According to DFT-LDA, Al4GaBN6 (Cm, #8) has a hole eff. mass (directional harmonic avg.) of 0.759 mₑ.
According to DFT (r2SCAN), CdSiAsN (I212121, #24) has a volume per atom of 17.6 A^3/atom.
According to hybrid DFT (HSE06), LaRhP (I41md) (-2.4% uniaxial strain along [110], other dimensions held) has a D(E) averaged from about 0.2 eV below to about 0.2 eV above E_F of 0.383 states/eV per atom, a strain energy E_s of 6.948 meV atom⁻¹ and a longitudinal stress in uniaxial tension (+) or compression (−) of -4.771 GPa.
At the v2-sregTM level, Nb3Ta4 (P6/mmm, #191) shows a D(E) averaged from about 0.4 eV below to about 0.4 eV above E_F of 0.970 states/eV per atom.